Task: estimate the transition-state theory on optB88-vdW//r²SCAN+rVV10 (no better than guessing on published processes) result for the initial uptake of Hf(NO3)4 with no inhibitor on a-MoO3 (4.1 OH/nm², model of Mo native oxide) vs. a-SiO2 (4.1 OH/nm²) (precursor partial pressure 10 Pa) (remark: r2SCAN+rVV10 missed its lab check on sticking probabilities; first steps on ideal surfaces, not a film's selectivity; one patch of a glass that a learned potential made; the limits are for a further step that takes 1 s or no time; the slab has a lower form; this approach missed its lab check on selectivity).
Answer: lower end of the estimated range of log10 of the oxidised Mo versus SiO2 uptake-rate ratio at 150 °C 0.0 and upper bound on log10(rox-Mo/r_SiO2) at 150 °C 1.5